First-principles data

an isolated system of one neutral aluminum atom and one neutral antimony atom (lowest electronic state found, spin-unrestricted) was studied in scalar-relativistic r²SCAN, where its N↑ − N↓ at 2 Å separation equals 0.00, its N↑ − N↓ at 2.2 Å separation equals 2 and its N↑ − N↓ at 2.4 Å separation equals 2. Within r²SCAN ΔSCF, Y on Ti's site next to interstitial H in anatase TiO2 (I41/amd) (charge 0, atom: Y with 6 O at 2.11 to 2.29 Å, part of the defect) (remark: such values missed their lab check, which had only other elements) is found to have an Y 3d core-level binding energy shift relative to substitutional Y on the Ti site in charge state -1 of 0.37 eV, an initial-state contribution to the Y 3d core-level shift relative to substitutional Y on the Ti site in charge state -1 of 0.33 eV and a final-state contribution to the Y 3d core-level shift relative to Y on the Ti site in charge state -1 of 0.04 eV. An O atom (bonded to 1 In and 3 Zn; 3.60 Å from the defect) at an O vacancy holding one H (charge -1; as H on metal; the missing O was bonded to 1 In and 2 Ga; nearest metals Ga at 1.7 Å, Ga at 1.8 Å, In at 2.5 Å, Ga at 3.4 Å and Zn at 3.4 Å) in amorphous InGaZnO4 generated with a cooling rate of 270 K/ps was studied in LAK on r²SCAN geometries (remark: such values missed their lab check; a learned potential made the glass; metals trap two of the electrons, and in HSE06 such forms are almost never as stable as charge +1; includes a lasting rearrangement of the glass; the sign means little, as η is near 1), where its ¹⁷O quadrupolar coupling constant C_Q equals -1.28 MHz. Within LAK, substitutional C on the O site in the W(001)/orthorhombic Hf0.5Zr0.5O2/W(001) stack (in the electrode's outer plane at interface 1, at a site bonded to 2 Hf + 1 W, 7.5×10¹³ per cm²) (remark: one site in one model; the defect moves or rebonds away from this site; far spins add noise; not checked against measurements) is found to have an energy of formation with respect to graphite and isolated O2 molecules, with the Fermi level set by the electrode of 4.12 eV. Within PBE0-D3(BJ)/SMD//B3LYP-D4, the aqueous oxidation of the Ge-H bond of GeH(GeH3)(OH)-H (a cluster model of germanium) by peracetic acid (3 further explicit waters, etchant at 1 mol/L, one-step oxidation) (remark: this method missed its lab check; B3LYP-D4 and ωB97M-V disagree, so the saddle may be misplaced; ωB97M-V's barriers for Ge and SiGe are far above those from measured etch rates) is found to have a maximum Gibbs energy rise from the reactants or any minimum to a later transition state at 25 °C of 93.1 kJ/mol and a decadic logarithm of the Eyring–Polanyi rate per bond in s⁻¹ at 25 °C with etchant at 1 mol dm⁻³ of -3.5. C(i) in orthorhombic ZrO2 (#29) (with the pure elements as reservoirs) was studied in HSE06 (remark: a lower state may be missing; not checked against measurements), where its formation energy for EF in the middle of the band gap equals 4.50 eV, its ground-state defect charge for EF − EV = Eg/2 equals 4 e, its formation energy at the VBM for charge state +4 equals -6.55 eV, its formation energy at the VBM for charge state +2 equals -0.82 eV, its formation energy at the VBM for charge state 0 equals 6.00 eV and its formation energy at the VBM for charge state -1 equals 9.50 eV. Within transition-state theory on rev-vdW-DF2//r²SCAN+rVV10, the reaction Hf(OiPr)4 → Hf(OiPr)3* + OiPr* (Hf(OiPr)4 = tetraisopropoxohafnium) on bare Mo(110) slab (1.54 nm² cell, gas at 10 Pa) (remark: this method missed its lab check on sticking probabilities; the product can fall back, so it assumes a further step that takes 1 s) is found to have a log10 of the site-normalised net rate (s⁻¹) at 150 °C, parallel reactions not considered of 3.9, a log10 of the site-normalised net rate (s⁻¹) at 250 °C, parallel reactions not considered of 3.5, a log10 of the site-normalised net rate (s⁻¹) at 350 °C, parallel reactions not considered of 3.2 and a log10 of the site-normalised net rate (s⁻¹) at 450 °C, parallel reactions not considered of 3.0. Within optB88-vdW//r²SCAN+rVV10, the reaction O-H* + CoCp2 → O-Co(C5H5)* + CpH (CoCp2 = bis(cyclopentadienyl)cobalt) at a full inhibitor layer of (dimethylamino)trimethylsilane (bound by SiMe3(NMe2) + H* → SiC3H9* + C2H7N; 2.8 per nm²) on amorphous SiO2 film surface with an areal OH density of 4.1/nm² (1.45 nm² cell) (remark: not checked against measurements; one patch of a glass that a learned potential made; the slab has a lower form) is found to have a reaction energy including product desorption, relative to the separated reactants of 0.84 eV. Within RPBE//rev-vdW-DF2, dissociation of adsorbed CH3C(CH)N into CH3C(C)N* and H* on Al-terminated Al3Ta(110) (remark: no saddle, as the path falls straight to the products) is found to have a proposed-path barrier height above the adsorbed initial state of 1.63 eV. a shorted metal-ferroelectric-metal structure of Pca2_1 HfO2(001) with Ag(111) as top and bottom electrodes (8 cation planes thick, fcc Ag strained to fit the film, abrupt single-domain model, polarization counted from cubic fluorite, planes counted from the interface that the polarization points away from) was studied in r²SCAN+rVV10 (remark: not checked against measurements), where its average cation charge from Bader analysis in cation layer 1 equals 2.59 e, its average cation charge from Bader analysis in cation layer 2 equals 2.66 e, its average cation charge from Bader analysis in cation layer 3 equals 2.66 e, its average cation charge from Bader analysis in cation layer 4 equals 2.66 e, its average cation charge from Bader analysis in cation layer 5 equals 2.66 e and its average cation charge from Bader analysis in cation layer 6 equals 2.66 e. WCl5 adsorbed on a full inhibitor layer of acetylacetone (enol) (bound by Hacac → C5H7O2* + ½ H2; 3.4 per nm²) on bare TiN(100) (1.78 nm² cell) was studied in r²SCAN+rVV10 (remark: not checked against measurements; the adsorbed precursor is ionized, so this holds only at about one per cell), where its adsorption energy for molecular (undissociated) adsorption, negative if favourable equals -1.79 eV. Within r²SCAN+rVV10, atomic F adsorbed on bare Al(111) (coverage 0.91 per nm²) (remark: some Bader basins are ill defined) is found to have an adsorbate charge state from Bader charge analysis (net charge, electron gain negative) of -0.91 e. Within PBEsol, the band of the Hf-Cl stretch of Cl bonded to Hf (2 modes per cell) at the reacting site after the step O-H* + HfCl4 → O-HfCl3* + HCl on Si(100)-(2×1) surface made up of H–Si–Si–OH dimers with all OH groups on one side of the row (1.2 nm² cell) (remark: the product may have lower forms) is found to have an average length of the stretching bonds of 2.345 Å. Within r²SCAN+rVV10, polar orthorhombic (Pca21) ZrO2 with La on 3.12% of the cation sites and F on 1.56% of the anion sites (stress-free, one quasi-random Zr31LaO63F cell, uniform polarization reversal with oxygen crossing the cation planes, through Pbcm) is found to have an average anion displacement during polarization switching, measured against the cations of 0.709 Å and a path-averaged dynamical charge of the anion of -1.99 e. Within r²SCAN+rVV10, tetragonal HfO2 in P42/nmc with Sn at 6.25% of the cation sites and uncompensated O vacancies at 3.12% of the O sites (stress-free, one quasi-random Hf30Sn2O62 cell) is found to have an effective coordination number around Sn of 4.1, a mean Sn bond length of 2.177 Å, an effective coordination number around Hf of 6.4, a mean Hf bond length of 2.126 Å, an effective coordination number around O of 3.3 and a mean O bond length of 2.129 Å. Within scalar-relativistic CCSD(T), an isolated pair of neutral F and Hg atoms (lowest electronic state found, relative to the separate atoms) (remark: not checked against measurements) is found to have an interaction potential at an internuclear distance of 0.6 Å of 611.6 eV, an interaction potential at an internuclear distance of 0.7 Å of 355.2 eV, an interaction potential at an internuclear distance of 0.8 Å of 214.4 eV, an interaction potential at an internuclear distance of 0.9 Å of 132.3 eV, an interaction potential at an internuclear distance of 1 Å of 82.43 eV and an interaction potential at an internuclear distance of 1.1 Å of 51.09 eV. B on C's site in 3C-SiC (F-43m) was studied in HSE06 (remark: a lower state may be missing; not checked against measurements), where its spectral width of the emission at T = 300 K (e⁻ capture, initial q = 0) equals 0.45 eV. the gas-phase dissociative ionization e⁻ + OsO2Cl2 → OsOCl2⁺ + O + 2 e⁻ was studied in ωB97M-V//ωB97X-D3(BJ) (remark: not checked against measurements), where its thermochemical threshold Eth(0 K) equals 13.74 eV. Within RPBE//rev-vdW-DF2, the H-transfer step from adsorbed CH3CHOH to the W(110) surface, CH3CHOH* → CH2CHOH* + H* (remark: not checked against measurements) is found to have a reaction energy for separately adsorbed reactants and products of -0.49 eV. the gas-phase dissociative ionization e⁻ + ZrF4(thf) → ZrF3(thf) + F⁺ + 2 e⁻ (thf: tetrahydrofuran) was studied in r²SCAN-D4//ωB97X-D3(BJ) (remark: not checked against measurements), where its thermochemical threshold Eth(0 K) equals 24.27 eV. Within HSE06, a-In-Ga-Zn-O (In:Ga:Zn = 2:2:1) containing an H_i defect (168-atom sample no. 5) (remark: a learned potential made the glass; not checked against measurements; the RPA puts such levels lower in energy) is found to have an energy below the CB edge at which the formation energies of the most stable +1 site and the most stable -1 site cross (hydride only for charge -1) of -0.87 eV. gaseous ScCl2(OEt)⁺ (doublet, cation of: dichloro(ethoxo)scandium) was studied in ωB97X-D3(BJ), where its Hirshfeld charge of the scandium atom equals 0.87 e, its Hirshfeld charge per Cl atom equals -0.14 e, its Hirshfeld charge of the OEt ligand equals 0.40 e, its spin population (Hirshfeld) of the scandium atom equals 0.01, its Hirshfeld spin population on each Cl atom equals 0.02 and its ethoxy group spin population (Hirshfeld) equals 0.96. Within HSE06 on r²SCAN+rVV10 geometries, a stack of two α-In2Se3-type In2S3 quintuple layers in the AcBbA BcCaB configuration with their tetrahedrally coordinated sides toward the van der Waals gap (sites lettered from the bottom, anions in capitals) (remark: not checked against measurements; a layer's own planes slip at some shifts, so it may keep its form only by symmetry) is found to have a calculated E_gap of 1.84 eV. Within scalar-relativistic MP2, an isolated system of one neutral palladium atom and one neutral mercury atom (lowest electronic state found, relative to the separate atoms) (remark: not checked against measurements) is found to have an interaction potential at an internuclear distance of 0.9 Å of 470.4 eV, an interaction potential at an internuclear distance of 1 Å of 299.3 eV, an interaction potential at an internuclear distance of 1.1 Å of 194.0 eV, an interaction potential at an internuclear distance of 1.2 Å of 127.2 eV, an interaction potential at an internuclear distance of 1.3 Å of 83.06 eV and an interaction potential at an internuclear distance of 1.4 Å of 53.95 eV. Within LAK, an O vacancy in a stack of monoclinic HfO2(001) between Ti3AlC(001) electrodes (2.0 Å from the electrode's outer plane at interface 1, at a site bonded to 2 Hf + 1 Ti, 7.5×10¹³ per cm²) (remark: one site in one model; not checked against measurements) is found to have a formation energy at the Fermi energy of the electrode, using the O2 molecule as the chemical potential reference of 5.09 eV, a gettering energy of this site's O into interior interstitial sites of the electrode (negative = favorable) of 1.25 eV, an oxygen scavenging energy of this site, with the O filling an existing C vacancy of the electrode (negative = favorable) of -0.07 eV and a reaction energy for moving this site's oxygen atom to the nearer interface (negative = exothermic) of -0.46 eV. [Cr(H2O)6]³⁺(aq) + C4H4O6²⁻(aq) ⇌ [Cr(C4H4O6)(H2O)4]⁺(aq) + 2 H2O (ligand, in any protonation state: L-tartrate) was studied in r²SCAN-D4/SMD//B3LYP-D4 with 12 explicit outer waters (remark: the same calculation in ωB97M-V/SMD missed its lab check; the method's mean absolute error on like measurements is 1.9 log units), where its binding constant expressed as log10 K at 25 °C equals 10.0. Within r²SCAN+rVV10, a shorted capacitor of polar (Pca21) HfO2 (111) between Rh(111) electrodes (6 cation planes thick, fcc Rh strained to fit the film, abrupt single-domain model, polarization counted from cubic fluorite, at the interface that the polarization points away from) (remark: not checked against measurements) is found to have an areal density of O(film)–Rh(electrode) contacts of 8.9 per nm², a shortest contact distance between film O and electrode Rh atoms of 1.98 Å, an average contact length d_avg from oxygen in the film to rhodium in the electrode of 2.13 Å, an areal density of Hf(film)–Rh(electrode) contacts of 33.4 per nm², a shortest contact distance between film Hf and electrode Rh atoms of 2.94 Å and an average contact length d_avg from hafnium in the film to rhodium in the electrode of 3.43 Å. a polycrystalline CsCl-prototype RuAl wire with a 1-nm nonconductive liner (trench twice as deep as wide, 295 K, diffuse walls, grain length three times the conductor's width) was studied in PBEsol + a Boltzmann-Landauer line model (remark: not checked against measurements; some of the line model's inputs missed their lab checks; the grain boundaries' resistance may not be converged; a grain boundary is taken without spin, though a magnetic state lies lower; another form of a grain boundary would change it), where its resistance per unit length for a 12 nm wide trench equals 654 Ω/μm. the aqueous half-reaction [VO(OH)(H2O)4]²⁺ + H⁺ + e⁻ ⇌ [VO(H2O)5]²⁺ was studied in ωB97M-V/SMD//B3LYP-D4 with 12 explicit outer waters (remark: the method's mean absolute error on like measurements is 0.19 V; a structure keeps a stray imaginary mode), where its E° vs SHE equals 1.53 V. Within RPBE, V(Hf) in orthorhombic HfSi2 (#63) (remark: the same calculation in r2SCAN missed its lab check on diffusion in compounds) is found to have a defect formation energy (effective), E_f^eff, for the on-stoichiometry crystal at 300 °C of 0.57 eV. The etch step *GaCl + Cl2(g) → *GaCl-Cl + Cl (on 1 N) (Cl2 splitting its Cl-Cl bond; once the site has reacted with 1 Cl2) on adsorbate-free GaN(10-10) (0.99 nm² cell) was studied in RPBE//r²SCAN+rVV10 (remark: not checked against measurements; a barrierless path may exist; a higher saddle may lie on the way; a lower path may exist; the saddle covers only a later part of the step), where its energy barrier from the start of the reaction path equals 0.56 eV and its transition-state energy relative to the separated reactants equals -1.33 eV. Within ωB97M-V//ωB97X-D3(BJ), the reaction of MoO2Br2 with N2H4 to form MoO2(NH2NH)Br and HBr in the gas phase is found to have an Eckart tunnelling factor κ at 100 °C for the highest TS of 1, an Eckart tunnelling factor κ at 200 °C for the highest TS of 1, an Eckart tunnelling factor κ at 300 °C for the highest TS of 1 and an Eckart tunnelling factor κ at 400 °C for the highest TS of 1.